Computed values

| Compound | Space group | Method | Remark | Energy of mixing from CaHgGe and CaCdGe in the P4/nmm structure [meV/atom] |
|---|---|---|---|---|
| ordered CaCd0.75Hg0.25Ge | #121 | DFT (LDA) | doubtful: it includes the strain energy of another functional's geometry | -3.100 |